Simulation summary

Formula	Case	Method	Remark	Result
reaction Ir(MeCp)(cod)* + O* → Ir(cod)* + cyclo[C(CH3)CH(O)CHCHCH]* on Ir(100)	cod: 1,5-cyclooctadiene	harmonic transition-state theory on rev-vdW-DF2	this method missed its lab check on barriers; the path may rise further; only an estimate, as no saddle converged	log10 of the forward rate constant in s⁻¹ (200 °C, per site at unit coverages) 13.0; log10 of the forward rate constant in s⁻¹ (300 °C, per site at unit coverages) 13.0; log10 of the forward rate constant in s⁻¹ (400 °C, per site at unit coverages) 12.9; log10 of the backward rate constant in s⁻¹ (300 °C, per site at unit coverages) -14.5
silicon (Si)	Pt–S complex (PtSi–SSi), charge +1, spin 1/2, about C1 symmetry, nucleus: Si with 1 Pt at 2.33 Å and 3 Si at 2.34 to 2.41 Å, 2.33 Å from the atom with the most spin	r2SCAN on HSE06 geometries	-	net spin on the atom (in its Voronoi cell) 0.075 electrons
HgI2(s) → HgI2(g)	layered, space group P42/nmc, Z = 8 per primitive cell	PBE0-D4//rev-vdW-DF2	the same calculation in rev-vdW-DF2 missed its lab check on differences between like compounds	static sublimation energy (no vibrations) 100.6 kJ/mol; sublimation enthalpy at 298 K 97.0 kJ/mol; D4 dispersion part of the static sublimation energy 79.3 kJ/mol
amorphous TiSi2O6	one Cl2 molecule, at one cell's lowest site, centred 3.08 Å from the nearest atom of the undisturbed glass, closest contact Cl to Ti 2.97 Å	r2SCAN+rVV10	not checked against measurements; a learned potential made the glass; for the intact gas, which may also react with the glass	solution energy (from the free gas, negative if bound) -0.71 eV; zero-point correction to the solution energy 0.02 eV
a-In–Ga–Zn–O with cation ratio In:Ga:Zn = 3:1:1	O atom (bonded to 4 In; 3.88 Å from the defect) at interstitial H (charge -1; as a hydroxyl; nearest metals Zn at 2.3 Å, In at 2.4 Å, In at 2.5 Å, In at 3.0 Å and In at 3.2 Å)	LAK on r2SCAN geometries	such values missed their lab check; a learned potential made the glass; it may ionize in a larger cell; metals trap two of the electrons, and in HSE06 such forms are almost never as stable as charge +1	quadrupole coupling C_Q of ¹⁷O -2.54 MHz
wurtzite ZnO containing 50 at.% calcium relative to total cations	unstressed, disorder represented by a single Zn24Ca24O48 quasirandom cell	HSE06	this method missed its lab check	computed band gap (counting any defect levels) 3.54 eV
cation–anion codoped Pca2₁ ZrO2 (Al on 6.25% of cation sites, H on 3.12% of anion sites)	unstressed, disorder represented by a single Zr30Al2O62H2 quasirandom cell	HSE06	not checked against measurements	Hill bulk modulus 197 GPa; Hill shear modulus 98 GPa
a-In–Ga–Zn–O with cation ratio In:Ga:Zn = 10:1:1	O atom (bonded to 2 In and 1 Ga; 3.18 Å from the defect) at an O vacancy (charge 0; the missing O was bonded to 2 In, 1 Ga and 1 Zn; nearest metals In at 1.4 Å, Ga at 1.7 Å, In at 2.5 Å, Zn at 2.6 Å and In at 3.5 Å)	r2SCAN	not checked against measurements; a learned potential made the glass; with the core hole its sign may differ	initial-state O 1s binding-energy shift (relative to its element's mean in the defect-free film) -0.27 eV; initial-state O 1s binding-energy shift (relative to the same atom without the defect) -0.10 eV
(101) surface of α-cristobalite SiO2 with a single-silanol density of 4.9 nm⁻²	etch step (*CH2)Si(CH3)3 + HF(g) → *CH3 + SiF(CH3)3(g) (HF breaking the last Si-C back bond), periodic slab with a lateral area of 1.63 nm²	transition-state theory on HSE06-D3(BJ)//r2SCAN+rVV10 with a CCSD(T) cluster correction	r2SCAN+rVV10 missed its lab check on barriers	log10 of the rate of crossing the barrier in s⁻¹ (from the gas at 1 Torr, per free site, 25 °C) -16.5; log10 of the rate of crossing the barrier in s⁻¹ (from the gas at 1 Torr, per free site, 250 °C) -8.6; log10 of the rate of crossing the barrier in s⁻¹ (from the gas at 1 Torr, per free site, 600 °C) -4.3; log10 of the rate constant of crossing the barrier in s⁻¹ (from the adsorbed state, 25 °C) -15.4; log10 of the rate constant of crossing the barrier in s⁻¹ (from the adsorbed state, 250 °C) -3.4; log10 of the rate constant of crossing the barrier in s⁻¹ (from the adsorbed state, 600 °C) 3.0
amorphous In-Ga-Zn oxide (In:Ga:Zn = 1:4:1)	Ga atom (bonded to 6 O; 4.00 Å from the defect) at interstitial H (charge -1; as a hydroxyl; nearest metals Ga at 2.4 Å, Ga at 2.6 Å, Zn at 2.7 Å, Ga at 2.8 Å and In at 3.0 Å)	HSE06 on r2SCAN geometries	such values missed their lab check; a learned potential made the glass; it may ionize in a larger cell; metals trap two of the electrons, and in HSE06 such forms are almost never as stable as charge +1	quadrupole coupling C_Q of ⁷¹Ga 9.6 MHz
(111) face of bare aluminum	ordered monolayer of the sulfonic acid C4H10O3S (R-SO3H → RSO3* + ½ H2, R = butyl)	optB88-vdW on rev-vdW-DF2 geometries	not checked against measurements; a thicker slab binds a little more weakly; a small difference, which magnifies errors	reaction energy per added molecule (on going from 3.63 to 4.15 per nm², negative if favourable) -2.9 eV; reaction energy per added molecule (on going from 4.15 to 4.84 per nm², negative if favourable) -1.6 eV
4H-SiC(000-1) surface with every top C atom bearing one H, once 12.2 O/nm² have been adsorbed	removal of one surface atom as SiO(g), lateral cell area of 0.98 nm²	rev-vdW-DF2//r2SCAN+rVV10	not checked against measurements; a rebuilt layer, which a real surface needn't reach; an upper bound; on the hexagonally stacked one of this polytype's two terraces	removal energy (at the easiest site found, with any ligands taken from the surface) 10.85 eV